Calculated properties

Within r²SCAN, an O atom (bonded to 3 Ga; 2.72 Å from the defect) at an O vacancy holding two H (charge 0; as two H on metals; the missing O was bonded to 2 Ga and 1 Zn; nearest metals Ga at 1.7 Å, Zn at 2.6 Å, Ga at 2.6 Å, Ga at 3.1 Å and Ga at 3.1 Å) in amorphous In-Ga-Zn-O (In:Ga:Zn = 1:2:1) (remark: such values missed their lab check; a learned potential made the glass; includes a lasting rearrangement of the glass) is found to have a C_Q (e²qQ/h) of ¹⁷O of 5.76 MHz and a quadrupolar asymmetry parameter ηQ of 0.16. Within r²SCAN, an O atom (bonded to 4 In; 3.45 Å from the defect) at an O vacancy (charge +2; the missing O was bonded to 3 In; nearest metals In at 1.9 Å, In at 2.0 Å, In at 2.2 Å, In at 3.7 Å and In at 3.9 Å) in amorphous indium-zinc oxide (5:1 In:Zn) (remark: such values missed their lab check; a learned potential made the glass) is found to have a C_Q (e²qQ/h) of ¹⁷O of 2.66 MHz and a quadrupolar asymmetry parameter ηQ of 0.83.